Simulation summary

compound & space group & theory & remark & energy of mixing from Ti4Ge2SnPb and Ti4Ge2AlPb in the P2/m structure [meV/atom] \\
\hline
Ti8Ge4AlSnPb2 & C2/m & BEEF-vdW & doubtful: it includes the strain energy of another functional's geometry & -1.956 \\